Computed values

With ωB97X-D3(BJ), we obtain for gaseous CBr3 (name: tribromomethyl radical) a zero-point energy of 0.158 eV.